Simulation summary

| crystal | symmetry | system | functional | remark | result |
|---|---|---|---|---|---|
| SiH3I adsorbed on Ru/Si-terminated CsCl-type RuSi(110) | - | - | rev-vdW-DF2 | a pose with a barely broken bond is lower; some starts fell apart, so it may be short-lived | shortest Si-Ru distance (adsorbate Si, surface Ru) 2.43 Å; shortest H-Ru distance (adsorbate H, surface Ru) 1.68 Å; largest Si-H bond length inside the adsorbate 1.82 Å; Si-I bond length of the adsorbed species 2.50 Å |
| (2×1) dimer reconstruction of silicon (100) bearing one chemisorbed hydrogen atom on each dimer atom | - | reaction Si-H* + Si2H6 → Si-SiH3* + SiH4 (ligand exchange on a hydrogen-ended surface), 1.18 nm² cell | transition-state theory on r2SCAN+rVV10 | not checked against measurements | log10 of the rate constant (s⁻¹) for reaction from the adsorbed state at 300 °C -6.2; log10 of the rate constant (s⁻¹) for reaction from the adsorbed state at 400 °C -3.4 |
| gaseous GaCl2(NEt2) | - | - | PBE0-D3(BJ) | - | coordination bond length Ga-Cl, central atom to ligand 2.120 Å; coordination bond length Ga-N, central atom to ligand 1.786 Å; intrinsic atomic orbital partial charge on the central gallium 0.84 e; central-atom Ga charge from Bader charge analysis 1.61 e |
| α-cristobalite SiO2(101) with 4.9 Si-CH3 per nm² | - | etch step (*O)3Si(CH3) + H2O(g) → (*O)2Si(CH3)(OH) + *OH (H2O breaking the Si-O back bond), 1.63 nm² cell | RPBE//r2SCAN+rVV10 | not checked against measurements | pre-reaction adsorption energy (negative = favorable) 0.11 eV; E_rxn (product minus isolated reactants) 1.77 eV; net energy change from non-interacting reactants to product at the preferred site among those tested 0.47 eV |
| gaseous WCl2(NH2) | - | name: amidodichlorotungsten | r2SCAN-D4//ωB97X-D3(BJ) | not checked against measurements; a ground state's spin is unsure | adiabatic ionisation energy 7.51 eV; adiabatic electron affinity 0.91 eV; E(neutral) − E(anion) at the anion's equilibrium geometry 0.94 eV |
| a rearranged form of fluorinated monoclinic ZrO2(-111), with F, after adsorbing 3.0 HF per nm² | - | 1.33 nm² cell | HSE06//r2SCAN+rVV10 | a rebuilt layer, which a real surface needn't reach | highest occupied energy level in the top half of the slab with respect to vacuum -10.25 eV; CBM of the slab's upper half vs. vacuum -3.98 eV |
| hexagonal BN | - | substitutional zinc on the boron site | DD-RSH-CAM | this method missed its lab check | trap level Et − Ev (0/-1) 2.58 eV; trap depth Ec − Et (0/-1) 4.15 eV |
| Mo2C | Pbcn | Ru on Mo's site | optB86b-vdW on r2SCAN geometries | not checked against measurements | Ru impurity formation energy, referenced to bulk Ru and bulk Mo 0.86 eV |
| Br-covered RuAl(110) at a coverage of 8.0 Br atoms/nm², starting from the clean surface | - | reaction 1/2 Br2(g) → Br(surface), 1.00 nm² cell | r2SCAN+rVV10 | this method missed its lab check; r2SCAN+rVV10's magnetism here may be an artefact | mean ΔE_rxn from zero up to this coverage -2.25 eV; mean ΔE_rxn from 4.0 nm⁻² up to this coverage -2.08 eV |
| gas-phase dissociative ionization e⁻ + MoCl2(PMe3) → MoCl2⁺ + PMe3 + 2 e⁻ | - | - | B2GP-PLYP-D3(BJ)//ωB97X-D3(BJ) | not checked against measurements | minimum energy thermochemically required for the reaction at 0 K 10.49 eV |
| gas-phase reaction Ge(MeCp)2 → Ge(MeCp) + MeCp | - | - | a collision-limit estimate on ωB97M(2)//PBE0-D3(BJ) | not checked against measurements | log10 of an upper bound on the high-pressure rate constant in s⁻¹ at 200 °C -10.2; log10 of an upper bound on the high-pressure rate constant in s⁻¹ at 300 °C -4.9; log10 of an upper bound on the high-pressure rate constant in s⁻¹ at 400 °C -1.1 |
| amorphous InGaZnO₄ with a low mass density of 5.24 g cm⁻³ | - | O atom (bonded to 3 In and 1 Zn; to 3 In without the defect; 3.29 Å from the defect) at an O vacancy holding one H (charge -1; as H on metal; the missing O was bonded to 1 In, 1 Ga and 1 Zn; nearest metals Zn at 1.5 Å, Ga at 1.9 Å, In at 2.2 Å, Zn at 2.7 Å and In at 3.1 Å) | r²SCAN | not checked against measurements; a learned potential made the glass; metals trap two of the electrons, and in HSE06 such forms are almost never as stable as charge +1; without the cell's charged background, about 0.2 eV higher per unit of positive charge; with the core hole its sign may differ | ΔEB(O 1s, initial state) with respect to the pristine-film O average 0.17 eV; initial-state ΔBE(O 1s) vs. the same atom without the defect 0.36 eV |
| amorphous InGaZnO_x (In/Ga/Zn molar ratio 1/2/1) | - | In atom (bonded to 5 O at 2.08 to 2.28 Å), defect-free, quenched sample 1 | LAK on r2SCAN geometries | such values missed their lab check, which had only other elements; a learned potential made the glass | C_Q (e²qQ/h) of ¹¹⁵In 222 MHz |
| (2×1) Ge(100) with one hydrogen atom chemisorbed on each atom of the surface dimers | - | etch step (*Ge)GeH3 + H(g) → *Ge• + GeH4(g) (H• breaking the last Ge-Ge back bond; once the site has reacted with 2 H2), 1.28 nm² cell | HSE06-D3(BJ)//r2SCAN+rVV10 | its k-points omit Γ, so the gap may be too wide | calculated initial thin-slab band gap including surface states 1.86 eV; E_HOMO − E_vac of the slab before reaction -5.15 eV; lowest unoccupied orbital energy of the initial slab on the absolute vacuum scale -3.30 eV |
| stepped (0001̄) surface of 4H-SiC (bilayer step height), all other surface sites capped by H | - | reaction SiHCl3(g) → SiHCl2* + Cl* (dissociative adsorption; SiHCl2 goes to the C atom and Cl to the Si atom) at an atom of a step's edge and the lower terrace's nearest (bare Si and bare C), 2.62 nm² cell | rev-vdW-DF2//r2SCAN+rVV10 | not checked against measurements | adsorption energy prior to reaction, negative for binding -0.61 eV; energy change on going from the separated reactants to the product -1.98 eV |
| bare (100) face of TiN | - | reaction IMe → C5H8N2* (in which its C bonds to the surface's N; IMe = 1,3-dimethylimidazol-2-ylidene), 1.16 nm² cell | r2SCAN+rVV10 | - | Bader atomic charge of the C atom taking part in the reaction, at the transition state 0.40 e |